the reaction CH2ICO* → CHICO* + H* on Ru(0001) / harmonic transition-state theory on optB88-vdW//rev-vdW-DF2 (remark: the same calculation in rev-vdW-DF2 missed its lab check on barriers; only an estimate, as no saddle converged; a reactant or product has no intact minimum) / log10 of the backward rate constant in s⁻¹ (300 °C, per site at unit coverages) 7.2